Calculated properties

Calculations on the reaction O-SiMe3* + SiH(NMe2)3 → O-SiH(NMe2)2* + SiMe3(NMe2) (inhibitor's displacement; following O-H* + SiMe3(NMe2) → O-SiMe3* + HNMe2; the grafted Si is bonded to one O of the surface) on α-cristobalite SiO2(101) with single silanols (one OH per surface Si) at 4.9 per nm² (1.63 nm² slab cell) with HSE06-D3(BJ)//r²SCAN+rVV10 (remark: not checked against measurements; a higher saddle may lie on the way) yield an activation barrier (from the adsorbed state) of 2.65 eV, a transition-state energy (relative to the separated reactants) of 1.58 eV, a reverse barrier (from the adsorbed products) of 2.19 eV and an overall barrier (largest rise from any state to a later one, desorption included) of 2.65 eV.